SrLuScGa2OS6 (space group P312) | r2SCAN+rVV10 | density: 3.97 g cm⁻³ | ΔE vs. competing phases: 191 meV/atom | crystal binding energy relative to isolated atoms: 4.99 eV per atom